Computed values

r2SCAN meta-GGA predicts that CsTaSe3 (P63mc) has a computed energy band gap of 0.27 eV.
r2SCAN meta-GGA gives Heusler GdAu2In (remark: the magnetic order is undecided) a magnetic moment per atom of 0.00 μ_B/atom.